Simulation summary

According to r2SCAN, an In atom (bonded to 6 O; 3.33 Å from the defect) at an O vacancy holding one H (charge +1; as H on metal; the missing O was bonded to 2 In and 2 Zn; nearest metals Zn at 1.9 Å, In at 2.1 Å, In at 2.2 Å, Zn at 2.3 Å and Zn at 3.0 Å) in a-InZnO (In:Zn = 1:1) (remark: not checked against measurements; a learned potential made the glass; without the cell's charged background, about 0.2 eV higher per unit of positive charge; with the core hole its sign may differ) has a ΔEB(In 1s, initial state) with respect to the pristine-film In average of -0.42 eV and an initial-state indium 1s core-electron binding energy minus that of the same atom without the defect of -0.01 eV. According to RPBE on rescaled rev-vdW-DF2 geometries, Rh in place of one Mo atom 4.6 Å below the Mo(100) surface (remark: the same calculation in rev-vdW-DF2 missed its lab check on pure metals) has an E_sub (Rh replacing Mo, solid Rh and Mo as references) of 0.36 eV. According to r2SCAN+rVV10, anatase TiO2 with 1 Ga for Ti and 1 V for Ti in 16 formula units (lowest arrangement found, stress-free, space group P1, the ideal anatase cell's axes a ≤ b) (remark: not checked against measurements) has a lattice constant a of 3.762 angstrom, a unit-cell dimension b of 3.776 angstrom, a c-axis length of 9.521 angstrom, a volume per formula unit of 33.82 Å3 and a maximum angular distortion of the unit cell from 90° of 0.3 degrees. According to r2SCAN, niobium trialuminide (space group I4/mmm) (D0₂₂, ideal tension in [100], relaxed transverse and shear stresses) has a volume change at 1% tensile strain of 0.5 %, a volume change at 2.5% tensile strain of 1.4 %, a volume change at 5% tensile strain of 2.9 %, a volume change at 7.5% tensile strain of 4.4 %, a volume change at 10% tensile strain of 6.0 % and a volume change at 12.5% tensile strain of 7.6 %. According to BEEF-vdW on rescaled rev-vdW-DF2 geometries, inward migration of atomic hydrogen at the (10-11) surface of ruthenium (1.5 H/nm², most stable site at depth ≤ 2.15 Å → most stable site at 2.15–4.3 Å depth) (remark: the same calculation in rev-vdW-DF2 missed its lab check) has an overall activation energy (no ZPE) of 0.37 eV. At the collision-limit rate theory on ωB97M-V//ωB97X-D3(BJ) level, the homogeneous gas reaction in which HfH2Cl2 and BH3 swap ligands to yield HfH3Cl and BH2Cl (remark: not checked against measurements; no saddle was found, and the real rate may be far lower; the pair may be trapped as a complex) shows a log₁₀ of an upper limit to the reaction efficiency per collision at 100 °C in the high-pressure limit of -16.2, a log₁₀ of an upper limit to the reaction efficiency per collision at 200 °C in the high-pressure limit of -12.7, a log₁₀ of an upper limit to the reaction efficiency per collision at 300 °C in the high-pressure limit of -10.4 and a log₁₀ of an upper limit to the reaction efficiency per collision at 400 °C in the high-pressure limit of -8.8. At the r2SCAN level, an O atom (bonded to 2 In and 2 Zn; 2.93 Å from the defect) at an O vacancy (charge +2; the missing O was bonded to 2 In and 2 Zn; nearest metals Zn at 2.2 Å, In at 2.5 Å, In at 2.6 Å, Zn at 2.7 Å and Zn at 3.1 Å) in a-InZnO (In:Zn = 1:2) (remark: such values missed their lab check; a learned potential made the glass) shows a ¹⁷O quadrupole coupling C_Q (eQV_zz/h) of 1.78 MHz and an electric-field-gradient (EFG) asymmetry η of 0.53. According to HSE06, a nearest-neighbor Y_Zr–Ta_Hf pair in ordered Hf0.5Zr0.5O2 (space group Pc) (chemically ordered alloy, most stable configuration at every charge state) (remark: not checked against measurements) has a ΔV_rel (q = -1, EF = EV) of 5.1 Å3 and a relaxation volume ΔV_rel of the -1 charge state, Fermi energy at the conduction band edge of 3.3 Å3. At the PBEsol on r2SCAN+rVV10 geometries level, the short-circuited Pt/o-Hf0.5Zr0.5O2/Pt heterostructure (polar Pca2_1 phase, all layers (111)-oriented) (6 cation planes thick, ordered alloy, fcc Pt strained to fit the film, abrupt single-domain model, polarization counted from cubic fluorite, with 1/2 O added for each outermost cation at its top interface, polarized toward the top interface) (remark: the same calculation in HSE06 missed its lab check; an electrode reconstructed; the film became distorted at an interface) shows an electron barrier Φe at the interface with negative bound polarization charge of 2.32 eV, an electron barrier height for polarization directed toward the interface of 3.16 eV, a hole Schottky barrier height with polarization pointing away from the interface of 1.75 eV and a hole Schottky barrier height with polarization pointing toward the interface of 0.91 eV. At the PBEsol on r2SCAN geometries level, Li_Ta in Ta2AlC (tantalum aluminum carbide) (space group P6_3/mmc) (remark: not checked against measurements) shows a Li impurity formation energy, referenced to bulk Li and bulk Ta of 1.65 eV. At the binary-encounter-Bethe (BEB) theory on G0W0 levels//ωB97X-D3(BJ) level, gaseous InCl3(CO) (name: carbonyltrichloroindium) (remark: not checked against measurements) shows a Maxwellian-averaged ionization rate coefficient at an electron temperature of 2 eV of 2.8e-16 m³/s, a Maxwellian-averaged ionization rate coefficient at an electron temperature of 3 eV of 2.8e-15 m³/s, a Maxwellian-averaged ionization rate coefficient at an electron temperature of 5 eV of 2e-14 m³/s and a Maxwellian-averaged ionization rate coefficient at an electron temperature of 10 eV of 1.1e-13 m³/s. At the r2SCAN level, Zr_Al in intermetallic OsAl (space group Pm-3m) shows a net Bader charge of zirconium of 1.67 e, a Zr magnetic moment of 0 μ_B, a relaxation volume of 9.0 Å3, a shortest Zr-Os interatomic distance of 2.69 angstrom and a shortest Zr-Al interatomic distance of 3.00 angstrom.